Computed values

formula; space group; system; method; remark; result; observed
trigonal GaAlTi4O2; P-3m1; superlattice, 2/2 stacking; SevenNet-0 (machine-learned potential); -; "G_VRH 45.30 GPa; Young's modulus E in the Hill approximation 122.2 GPa; ν_VRH 0.349; isotropic aggregate VP 6.201 km/s; transverse elastic wave velocity in the polycrystal 2.983 km/s; θD from the mean sound velocity 424.0 K"; -
MgCu2SnSe4; P-42m; -; r2SCAN; -; density of states within about 0.4 eV of the Fermi energy 0.223 states/eV per atom; -
orthorhombic KTlS; Pnma; -; PET-OMat-S (machine-learned potential); -; volume per atom 32 Å³ per atom; -
monoclinic Al2Si2SbP; Pc; superlattice, 2/2 stacking; r2SCAN; -; ΔHf -0.2 eV atom⁻¹; -
A15 PtV3; -; -; HSE06; -; density of states within about 0.4 eV of the Fermi energy 0.778 states/eV per atom; -
Na2SrSe2; P-3m1; -; SOGGA; -; ΔHf -1.4 eV atom⁻¹; -
FeNiPd3Au; Pmmm; 1 + 1 superlattice; PET-OMat-S (machine-learned potential); -; bulk elastic modulus 154 GPa; -
orthorhombic GaAlTiCd; Pmm2; superlattice, 2/2 stacking; r2SCAN; -; "mass per unit volume 6.388 g/cm^3; mean nearest-neighbour distance 2.839 angstrom; lattice parameter a 3.961 angstrom; b-axis lattice constant 4.105 angstrom; length of lattice vector c 8.217 angstrom; average bond length from Ga to its 12 closest atoms 2.873 angstrom"; -
tetragonal RhMn3Ti2Zr2; P4/mmm; superlattice, 4/4 stacking; r2SCAN; doubtful; net spin moment 0.6 μB per atom; -
Zn4S2TeSe; I-4; 1 + 1 superlattice; SCAN+rVV10; doubtful: it includes the strain energy of another functional's geometry; ΔHf -0.8 eV atom⁻¹; -
zinc-blende ZnSe; -; -; PET-MAD-S 1.6 (machine-learned potential); -; "isotropic aggregate VP 4.375 km/s; transverse elastic wave velocity in the polycrystal 2.397 km/s; θD from the mean sound velocity 280.8 K"; longitudinal speed of sound = 4.58 km/s, transverse speed of sound = 2.46 km/s, Debye temperature = 275 K (low-temperature limit)
TiPtSi2; Cmcm; -; PBEsol; -; "density of states within about 0.4 eV of the Fermi energy 0.353 states/eV per atom; ω_max(Γ) of the simulation cell 494.7 cm-1"; -
orthorhombic TiMg2GeO6; Amm2; superlattice, 2/2 stacking; SevenNet-0 (machine-learned potential); -; volume per atom 10 Å³ per atom; -
ZnSiSbAs; I212121; 1 + 1 superlattice; HSE06; -; "mass per unit volume 4.917 g/cm^3; mean nearest-neighbour distance 2.466 angstrom; lattice parameter a 5.820 angstrom; b-axis lattice constant 5.883 angstrom; length of lattice vector c 11.45 angstrom; average bond length from As to its 4 closest atoms 2.455 angstrom"; -
tetragonal Cr4AsP; P4/nmm; superlattice, 2/2 stacking; HSE06; not the ground state; net spin moment 2.2 μB per atom; -
tetragonal CdCrHf2; P4/mmm; -; PBEsol; -; θD from the mean sound velocity 249.1 K; -